GaSn5Sr in No. 156 by r2SCAN => electronic density of states at the Fermi level N(EF) 0.06 per eV per atom
YZn2MoO6 in Pca21 by r2SCAN => electronic density of states at the Fermi level N(EF) 0.11 per eV per atom
H6SrTi2 in No. 2 by r2SCAN => electronic density of states at the Fermi level N(EF) 0.19 per eV per atom
CuGaGeP3 in No. 2 by r²SCAN+rVV10 => electronic density of states at the Fermi level N(EF) 0.15 per eV per atom
CFe2GeTh in No. 63 by r2SCAN => electronic density of states at the Fermi level N(EF) 0.109 per eV per atom
MgNb2Ti in No. 11 by r2SCAN => electronic density of states at the Fermi level N(EF) 1.03 per eV per atom
C3Ge3Sb2 in No. 143 by r²SCAN+rVV10 => electronic density of states at the Fermi level N(EF) 0.04 per eV per atom
Ca3GeHf2 in No. 11 by r2SCAN => electronic density of states at the Fermi level N(EF) 0.40 per eV per atom